Formula	Space group	System	Theory	Remark	Result
bare TiN(100)	-	reaction WF6 → WF5* + F* at a full inhibitor layer of butanethiol (bound by BuSH → C4H9S* + ½ H2; 5.6 per nm²), 1.78 nm² cell, gas at 10 Pa	transition-state theory on optB88-vdW//r²SCAN+rVV10	not checked against measurements; an unconfirmed saddle; its electronic state is in doubt; other bonds change too; the inhibitors move aside, over an unknown barrier; the product can fall back, so it assumes a further step that takes 1 s; the reference layer relaxed to a lower form; with estimated vibrations	log10(r$_{net}$ / s⁻¹) per site at 250 °C, competing reactions neglected -15.3; log10(r$_{net}$ / s⁻¹) per site at 400 °C, competing reactions neglected -13.0; log10(r$_{net}$ / s⁻¹) per site at 550 °C, competing reactions neglected -12.9
indium zinc oxide (amorphous, 1 In per 1 Zn)	-	O atom (neighbours Zn at 1.93 Å (which has 4 O), Zn at 1.96 Å (2 O), Zn at 1.97 Å (5 O), In at 2.12 Å (5 O); 3.06 Å from the defect) at an O vacancy (charge 0; the missing O was bonded to 1 In and 3 Zn; nearest metals Zn at 1.4 Å, Zn at 1.8 Å, Zn at 1.9 Å, In at 2.3 Å and Zn at 3.0 Å), broadening of 1 eV, energy axis shifted so the ZnO peak matches experiment	r²SCAN with half a core hole	not checked against measurements; a learned potential made the glass	O K-edge absorption cross section at the 1st of 2 peaks 1.17 Mb; σ$_{peak}$ (O K-edge, 2nd of 2 peaks) 0.46 Mb
α-cristobalite SiO$_{2}$(101) with 4.9 Q³ silanols/nm²	-	C atom (in a molecule with no bond to the surface; bonded to 2 H, N and C; one of 4 alike) of intact adsorbed SiH2(NEt2)2, surface concentration Γ = 0.61 nm⁻²	HSE06 ΔSCF on r²SCAN+rVV10 geometries	its lab check passed, but had no case like this	C 1s XPS peak position on a binding-energy scale zeroed at the adsorbate-free surface's vacuum level and calibrated with one measured line 291.64 eV
amorphous Al2O3 with 7.2 OH per nm²	-	Mo(CO)6 adsorbed on a full inhibitor layer of ethanol (bound by EtOH + OH* → C2H5O* + H2O; 5.4 per nm²), less one molecule per cell,, 1.11 nm² cell	rev-vdW-DF2//r²SCAN+rVV10	not checked against measurements; one patch of a glass that a learned potential made; the slab has a lower form	ΔE$_{ads}$ for the molecularly adsorbed state (negative = stable) -0.66 eV
gas-phase dissociative electron attachment e⁻ + MoO(OMe) → MoO + OCH3⁻	-	-	r²SCAN-D4//ωB97X-D3(BJ)	not checked against measurements	thermochemical onset at 0 K 2.97 eV
solid Ru(tfac)2(CO)2	-	molecular crystal in P$\bar{1}$ with Z = 2 in the primitive cell, ordered approximant of a disordered structure	rev-vdW-DF2	-	Ru-C bond length (avg.) 1.867 Å; Ru-O bond length (avg.) 2.066 Å; shortest intermolecular d(F···H) 2.35 Å; shortest intermolecular d(O···H) 2.48 Å; shortest intermolecular d(O···C) 3.18 Å; shortest intermolecular d(Ru···C) 4.33 Å
reaction MoH2(Cp)* → MoH(Cp)* + H* on Mo(110)	-	-	optB88-vdW//rev-vdW-DF2	this method puts whole depositions too far uphill	ΔE$_{r}$ (each adsorbed species calculated separately) -0.04 eV
Cl interstitial in amorphous In-Ga-O (In:Ga = 2:1)	-	charge -1, as a chloride ion, with Cl bonded to Ga at 2.57 Å, In at 2.77 Å, In at 2.95 Å	r2SCAN	a learned potential made the glass	highest harmonic LVM wavenumber of the defect in a rigid host 242 1/cm; atoms-in-molecules (AIM) charge on that chlorine atom -0.71 e
baddeleyite (ZrO$_{2}$)	-	Cl$_{\mathrm{O}}$, charge -1, on the O site with 3 Zr at 2.05 to 2.16 Å, atom: Cl with 4 Zr at 2.44 to 3.18 Å and 9 O at 2.64 to 3.10 Å, part of the defect	HSE06 ΔSCF on r²SCAN geometries	such values missed their lab check, which had only other elements	ΔE$_{B}$(Cl 2p) relative to Cl_O (q = +1) -0.63 eV
RuAl	Pm$\bar{3}$m, cubic	step along [010] on the Al-ended (100) surface, unreconstructed, one layer high, from the vicinal (301) surface with terraces 8.9 Å wide, second lowest-energy edge termination in PBEsol at midway chemical potentials, whose least coordinated atom is Al with 8 neighbours, with 0.5 fewer Al atoms per period than the crystal and its terraces would have	r²SCAN+rVV10 on rescaled PBEsol geometries	this method missed its lab check	step energy per repeat unit at the midpoint of the pure-element chemical potential limits 1206 meV; step energy per unit length at chemical potentials midway between the pure-element limits 404.6 meV/Å; E$_{step}$ per period (Ru-rich, μ_Ru = μ of pure Ru) 856 meV; E$_{step}$ per period (Al-rich, μ_Al = μ of pure Al) 1556 meV
CoSi$_{2}$	Fm$\bar{3}$m, cubic	C$_{\mathrm{Co}}$	r2SCAN	-	Ω$_{rel}$ (supercell size: 192 sites) -5.3 Å³; separation between the defect atom and its nearest Si neighbour 2.29 Å; Bader charge of the C defect atom -1.98 e
4H-SiC	-	B$_{\mathrm{C}}$–N$_{\mathrm{C}}$ complex, 4H polytype, charge +1, spin 1/2, on the hexagonal site of C and the quasi-cubic site of C, about C1 symmetry, nucleus: Si with 2 C at 1.87 Å, 1 N at 1.91 Å and 1 B at 1.92 Å, 1.92 Å from the atom with the most spin	PBEsol on HSE06 geometries	the isotropic part lacks core polarization	Fermi-contact hyperfine coupling a for silicon-29 13.0 MHz; anisotropic HF interaction constant b for ²⁹Si (defined by A∥ = a + 2b) -0.59 MHz
trimethylchlorosilane (TMCS) on a bare (110)-oriented RuO$_{2}$ substrate	-	molecular adsorption, coverage 0.85 nm⁻²	rev-vdW-DF2	at best metastable, as a reacted form is lower in r2SCAN+rVV10	shortest adsorbate–surface Cl–Ru distance 2.53 Å
platinum adatom defect on an unsupported buckled honeycomb arsenic monolayer	-	-	HSE06	depends on the cell's size; the same atoms are lower as another defect; such values missed their lab check	ε(+/0) − E$_{v}$ -0.09 eV; donor ionization energy (+/0) 2.36 eV; charge-state transition energy E(+1/0) on the absolute vacuum scale -5.95 eV
second intermediate along the reaction coordinate for In–O cleavage by H$_{2}$PO$_{4}$⁻ in water (In$_{2}$O$_{3}$ modeled as an In(OH)$_{2}$(H$_{2}$O)-OIn(OH)$_{2}$(H$_{2}$O) cluster)	-	3 further explicit waters, etchant at 1 mol/L, a path on which the metal first binds the new group; at this point: with the bond whole and a new group other than water on the metal	ωB97M-V/SMD//B3LYP-D4	-	Wiberg index of the scissile In–O bond to the leaving group 0.35; IAO-derived charge of the indium center 1.55 e; charge of the departing O atom in the intrinsic atomic orbital basis -0.90 e
a-InGaZnO (In:Ga:Zn = 5:1:3)	-	Zn atom (neighbours O at 1.93, 1.97, 2.01 and 2.02 Å; nearest metal In at 3.05 Å; 2.17 Å from the defect) at interstitial H (charge +1; as a hydroxyl; nearest metals Zn at 2.2 Å, Ga at 2.5 Å, In at 2.7 Å, In at 2.7 Å and In at 2.7 Å)	HSE06 ΔSCF on r²SCAN geometries	not checked against measurements; a learned potential made the glass; the structure isn't a minimum in HSE06; without the cell's charged background, about 0.2 eV higher per unit of positive charge	ΔE$_{B}$(Zn 2p) with respect to the pristine-film Zn average 0.27 eV